At the Boltzmann equation in r2SCAN level, Na2GeSi3P6 (C2) (temperature: 300) shows a mean phonon thermal conductivity at 300 K calculated with the r2SCAN functional of 1.09 W/m-K, a lattice thermal conductivity along the least conductive direction at 300 K (BTE, r2SCAN) of 0.48 W/m-K, a κph anisotropy ratio (max/min, 300 K, r2SCAN-BTE) of 2.93, an average relative linewidth ⟨Γ/ω⟩ at 300 K from the r2SCAN phonon Boltzmann equation of 3.98 % and a relative coherence contribution to the lattice thermal conductivity at 300 K (BTE, r2SCAN) of 34.72 %.

At the DFT (r2SCAN) level, vanadium disulfide (I4/m) shows a largest site-resolved magnetic moment of 1.07 Bohr magnetons, a magnetic polarization J of 0.19 T and a Fermi-level spin polarization magnitude of 98 %.

At the r2SCAN+U level, NiCu2SiO4 (P2/m) (temperature: 300) shows a 4-phonon to total scattering rate ratio τ_4ph⁻¹/τ_tot⁻¹ for heat-carrying modes (phonon BTE, r2SCAN+U, 300 K) of 13.1 %, a thermal-conductivity-weighted median phonon mean free path Λ50 at 300 K (Boltzmann transport, r2SCAN with Hubbard U) of 72.1 nm and an increase in κL for isotopically pure versus natural material at 300 K in r2SCAN+U of 2.9 %.

At the hybrid DFT (HSE06) level, Mg6SeS5 (C2/m) shows a calculated E_gap of 3.53 eV.

According to r2SCAN+rVV10, trifluorosulfonium tetrafluoroborate (Pnma) has a calculated density of 2.64 g/cm^3, a decomposition energy (negative if stable) of -36 meV/atom and an atomisation energy per atom of 4.08 eV per atom.

According to r2SCAN with the coupling to phonons, Mo7Si (Pm-3) (spin-orbit: if heavy) has a linear specific heat coefficient γel (r2SCAN, incl. any SOC correction) of 25.59 mJ/(mol K²).

At the r2SCAN, from the Fermi surface level, Ag3Zn3In (I4mm) shows a direction-averaged plasma frequency of 7.62 eV.

At the r2SCAN+rVV10 level, the (10-14) surface of Al2GaAg (R-3m) shows a workfunction of 4.22 eV.

According to r2SCAN, for the best-conducting or the mean polarisation, Ti16Sc15N32 (P-4m2) (wavelength: 633, thickness: 10) has a lowest plasmon energy for the most conductive or the average polarisation of 1.82 eV.

At the hybrid DFT (HSE06) level, CaGe2O5 (P-1) shows a calculated E_gap of 4.71 eV.

According to DFT (r2SCAN), BeAg2GeS4 (I-4) has a calculated density of 4.47 g/cm^3, a decomposition energy (negative if stable) of -2 meV/atom and an atomisation energy per atom of 3.69 eV per atom.

At the r2SCAN, quasi-harmonic to first order level, Al2HgSiSb4 (I-42m) shows a mean linear thermal expansion coefficient at 300 K from r2SCAN of 6.1 10⁻⁶/K, a linear thermal expansivity α averaged from 300 K to 1000 K using the r2SCAN meta-GGA of 6.7 10⁻⁶/K, a Grüneisen γ (300 K, r²SCAN) of 0.76 and a r2SCAN thermal pressure coefficient at 300 K of 0.97 MPa/K.